Calculated properties

HSE06 on r2SCAN geometries predicts that an H atom (neighbours In at 1.77 Å (which has 4 O), In at 1.91 Å (5 O); nearest O at 2.34 and 2.67 Å) at an O vacancy with one H 3.4 Å away (charge 0; as H on metal; the missing O was bonded to 3 In and 1 Ga; the metals nearest to the vacant site are In at 1.6 Å, Ga at 2.2 Å, In at 2.3 Å, In at 3.3 Å and Ga at 3.6 Å) in In-Ga-O in the amorphous phase (In:Ga at. ratio 1:1) (remark: not checked against measurements; a learned potential made the glass; this form is never the stable one in HSE06) has an isotropic hyperfine coupling a_iso(¹H) of 12.3 MHz, a smallest-magnitude principal value of the ¹H hyperfine tensor of 10.8 MHz, a ¹H hyperfine interaction along the principal axis of second-strongest coupling of 11.4 MHz and a ¹H hyperfine coupling tensor principal component (largest in magnitude) of 14.7 MHz.
PBEsol predicts that the band of the symmetric Si-C stretch of CH3 bonded to Si (one mode per cell) at the reacting site before the step O-SiMe3* + Al2Me6 → O-Al2Me5* + SiMe4 (earlier: SiMe3(NMe2) binds at O-H and loses NMe2 as HNMe2) on hydroxylated α-Al2O3(0001) with a bridging OH density of 15.3 nm⁻² (in-plane cell area of 1.4 nm²) (remark: such values missed their lab check in r2SCAN+rVV10) has a harmonic vibrational wavenumber ν̃ of 622 cm-1.